According to r²SCAN+rVV10, the band of the O-H stretch of weakly hydrogen-bonded OH bonded to Si (the higher in wavenumber of 2 such; one mode per cell) at the reacting site before the step Mg-O-H* + Hf(NMe2)4 → Mg-O-Hf(NMe2)3* + HNMe2 (earlier: MgCp2 binds at O-H and loses Cp as CpH, then H2O replaces the grafted group's Cp with OH, releasing CpH) on OH-terminated α-cristobalite SiO2(101) with 4.9 single Si-OH groups per nm² (1.6 nm² cell) (remark: other bonds also changed, which the equation doesn't show) has an average length of the stretching bonds of 0.969 Å, a Cartesian harmonic force constant k coupling the two atoms along their bond of 47.0 eV/Å² and a H···O hydrogen-bond length of 2.50 Å.